First-principles data

Compound & Symmetry & Case & Method & Remark & Result \\
\hline
diamond cubic Si & Fd-3m & S on Si's site next to interstitial Ni, charge +1, spin 1/2, about C1 symmetry, nucleus: Ni with 1 S at 2.22 Å and 5 Si at 2.28 to 2.57 Å, part of the defect and with the most spin & DFT-HSE06 & not checked against measurements & nuclear quadrupole coupling constant e²qQ/h of ⁶¹Ni -13.7 MHz; EFG asymmetry (V$_{xx}$ − V$_{yy}$)/V$_{zz}$ 0.10 \\
cubic ZnS & - & Ag incorporated on the Zn sublattice, total spin moment of 1 μB in the 0 charge state and 0 μB in the -1 charge state & HSE06 + one-dimensional multiphonon theory & from an extrapolated curve; other routes probably dominate; such values missed their lab check badly, and real capture can be far faster & direct nonradiative multiphonon hole capture cross section at T = 300 K, initial charge state -1 3.5e-15 cm²; direct nonradiative multiphonon hole capture cross section at T = 150 K, initial charge state -1 1.2e-15 cm²; direct nonradiative multiphonon hole capture cross section at T = 450 K, initial charge state -1 7.9e-15 cm²; nonradiative hole capture coefficient at 300 K, direct multiphonon emission, for a centre initially in charge state -1 4e-08 cm³/s; E$_{a}$ of the hole-capture cross-section σ$_{p}$(T) around 300 K (initial charge state q = -1) 0.05 eV \\
amorphous InGaZnO4 of low density (5.53 g/cm³) & - & Ga atom (bonded to 4 O; 3.93 Å from the defect) at two interstitial H from a split H2 (charge 0; as one H on metal and a hydroxyl; the metals nearest to either H are Zn at 1.7 Å, Zn at 1.7 Å, Zn at 2.3 Å, Ga at 2.4 Å and Ga at 2.6 Å) & DFT-r2SCAN & such values missed their lab check; a learned potential made the glass & ⁷¹Ga quadrupolar coupling constant C_Q 19.3 MHz; electric-field-gradient (EFG) asymmetry η 0.69 \\
OH-terminated amorphous Ta$_{2}$O$_{5}$ (4.7 OH nm⁻²) & - & Al atom (in C4H10Al; bonded to 2 C, and to 2 O of the surface) of the adsorbed product of the step O-H* + AlEt3 → O-AlEt2* + C2H6, adsorbed at an areal density of 0.79/nm² & HSE06 ΔSCF on r2SCAN+rVV10 geometries & not checked against measurements; one small patch, and a learned potential made the glass; the surface is metastable, as it has a lower form; the product may have lower forms & Al 2p3/2 binding energy shift with respect to Al bound to 3 C in gas-phase triethylaluminum -1.89 eV \\